Simulation summary

P substituting for Co at the Σ3 (112)[1-10] symmetric tilt grain boundary in fluorite CoSi2 (0.96 solute atoms per nm²) was studied in r2SCAN (remark: not checked against measurements), where its segregation energy from the same sort of site in bulk CoSi2 (negative if bound) (most stable site) equals -0.52 eV.